| Formula | Case | Method | Remark | Quadrupole coupling C_Q of ¹⁷O [MHz] |
|---|---|---|---|---|
| amorphous InGaZnO4 (cooled at 3 K/ps) | O atom (bonded to 1 In, 1 Ga and 2 Zn; 3.64 Å from the defect) at interstitial H (charge +1; as a hydroxyl; nearest metals Ga at 2.3 Å, In at 2.5 Å, In at 2.8 Å, In at 3.1 Å and Zn at 3.2 Å) | LAK on r²SCAN geometries | such values missed their lab check; a learned potential made the glass; the sign means little, as η is near 1 | -2.77 |